[r2SCAN] KNaP3 (space group Fmmm): formation energy = -0.50 eV/atom
[r²SCAN+rVV10] Eu2TeI2 (space group P-3m1): net magnetic moment = 2.80 μB/atom
[r2SCAN] IrAgZn6 (space group Pmm2): formation energy = -0.14 eV/atom
[r2SCAN] Ti5Mn4Pt (space group P4/mmm): resistivity times mean free path along worst axis = 67.1 ×10⁻¹⁶ Ω m²
[r2SCAN] Sr2Ta2O7 (space group Cmcm): shear modulus = 76.7 GPa, Young's modulus = 195 GPa, Poisson ratio = 0.27, density = 6.99 g/cm³, hydrostatic bulk modulus = 134 GPa, universal anisotropy index = 0.75
[r2SCAN] Heusler ScAu2Al: elastic constant (C11) = 149 GPa, elastic constant (C12) = 119 GPa, elastic constant (C44) = 29.0 GPa
[r2SCAN] FeRh5Al6 (space group Immm): formation energy = -1.01 eV/atom
[r2SCAN] Hf3ZrCo (space group Cmmm): states at the Fermi level = 1.01 per eV per atom
[r²SCAN+rVV10] C9H7Cl2NO (space group P-1): mean electron effective mass = 2.90 m_e
[r2SCAN] Pt7Zn12 (space group Pbam): permittivity at 633 nm (ε1) = -5.5, permittivity at 633 nm (ε2) = 9.2
[r²SCAN shifted to the HSE06 gap] MgSnF4 (space group C2/c): refractive index at long wavelengths = 1.71, electronic permittivity = 2.93, refractive index at 589 nm = 1.75, birefringence at long wavelengths = 0.025, birefringence at 589 nm = 0.035, Abbe number = 25
[r2SCAN] ZrTa14Nb (space group Cmmm): plasma frequency = 6.56 eV, rms Fermi velocity = 4.79 ×10⁵ m/s, resistivity times mean free path = 5.93 ×10⁻¹⁶ Ω m², lowest plasma frequency = 5.83 eV, highest plasma frequency = 7.55 eV, resistivity times mean free path along best axis = 4.54 ×10⁻¹⁶ Ω m²
[r²SCAN+rVV10] Eu2NI (space group R-3m): magnetisation = 1.68 T, spin polarisation at Fermi level = 100 %
[r²SCAN+U] Ba2Ti13O22 (space group P21): formation energy = -3.22 eV/atom
[r²SCAN+rVV10] Cs2Pm2US6 (space group C2/m): mean Bader basin volume (Cs) = 38.0 Å³, mean Bader basin volume (Pm) = 18.6 Å³, mean Bader basin volume (U) = 19.8 Å³, mean Bader basin volume (S) = 34.1 Å³
[r²SCAN+U] YAc2MoO6 (space group P21/c): net magnetic moment = 0.00 μB/atom